DFT results

[PBE+D3(BJ)] trigonal Hf2ZrSSe5 [P3m1], (0001) biaxial strain, ε = -1.6%: unit-cell edge length a = 3.650 Å, c-axis length = 18.15 Å, D_calc = 6.938 g cm⁻³, ⟨d_NN⟩ = 2.634 Å, minimum first-shell distance around S = 2.545 Å, maximum first-shell bond length around sulfur = 2.545 Å
[DFT (PBE)] orthorhombic FeMnPdNi intermetallic [Pmmm], in the FePtPdNi lattice: electronic DOS in a window of about ±0.2 eV centered on the Fermi energy = 1.014 states/eV per atom, average Fermi velocity = 3.229 10⁵ m/s, spin polarisation of the electronic states near the Fermi level = -59.43 %, largest on-site spin moment = 3.536 μ_B
[TPSS] collapsed tetragonal calcium iron arsenide [I4/mmm], (110) biaxial strain, ε = -2.4%: volume per atom = 16 A^3/atom
[MACE-MPA-0 (machine-learned potential)] monoclinic tantalum niobium phosphide (Ta3Nb2P5) [Cm] (remark: without LO-TO splitting): highest phonon wavenumber at q = 0 (without LO–TO splitting) = 262 cm-1
[r²SCAN+rVV10] rhombohedral boron nitride: elastic modulus C33 = 37.90 GPa, elastic modulus C44 = 6.67 GPa
[DFT (PBE)] orthorhombic zinc platinum silicide (Zn3Pt3Si2) [Pmmm], pressurized to 8 GPa: electronic DOS in a window of about ±0.2 eV centered on the Fermi energy = 0.277 states/eV per atom
[WC] rock-salt chromium(III) nitride [Fm-3m] (remark: not the ground state): net spin moment = 0.9 μB per atom
[r²SCAN+D3(BJ)] orthorhombic WMo3S6Te2 [Imm2], +3% (010) biaxial strain, out-of-plane dimension fixed: energy difference ΔE with respect to the unstrained lattice = 25.75 meV atom⁻¹, half-trace of the in-plane stress tensor (compression negative) = 6.657 GPa
[DFT (PBEsol)] trigonal TaC (tantalum(IV) carbide) [P3m1], pressurized to 2 GPa: electronic DOS in a window of about ±0.4 eV centered on the Fermi energy = 0.402 states/eV per atom
[PBE+D3(BJ)] orthorhombic CaMgAsI [Pmm2], (001) biaxial strain, ε = +2%: volume per atom = 36 A^3/atom
[MACE-MPA-0 (machine-learned potential)] tetragonal niobium tungsten oxide (NbWO5) [I4mm]: lowest q = 0 optical phonon frequency ν_opt (minus sign if imaginary) = -301.9 cm-1
[DFT (PBE)] hexagonal CoFe intermetallic [P-6m2], (0001) biaxial strain, ε = -1%: electronic DOS in a window of about ±0.2 eV centered on the Fermi energy = 1.476 states/eV per atom, average Fermi velocity = 2.362 10⁵ m/s, spin polarisation of the electronic states near the Fermi level = -62.18 %, largest on-site spin moment = 2.400 μ_B, energy difference ΔE with respect to the unstrained lattice = 2.759 meV atom⁻¹, half-trace of the in-plane stress tensor (compression negative) = -3.521 GPa [experiment: unstrained Fe0.5Co0.5 (alloy): ordered moment 2.9 μB (for Fe, neutron diffraction)]
[MACE-MPA-0 (machine-learned potential)] tetragonal AlTaO4 (aluminum orthotantalate) [I-4m2]: formation energy = -3.0 eV per atom
[DFT (PBEsol)] Hf5C4N [R-3m], +2.4% biaxial strain in the (0001) plane: volume per atom = 12 A^3/atom
[r2SCAN meta-GGA] hexagonal BaAu5 intermetallic [P6/mmm]: electronic DOS in a window of about ±0.2 eV centered on the Fermi energy = 0.456 states/eV per atom
[DFT (PBEsol)] monoclinic indium gallium aluminum arsenide (In3Ga2AlAs6) [C2]: unit-cell edge length a = 13.17 Å, lattice parameter b = 5.860 Å, c-axis length = 8.315 Å, D_calc = 5.249 g cm⁻³, ⟨d_NN⟩ = 2.510 Å, lattice angle β of the conventional cell = 108.7 deg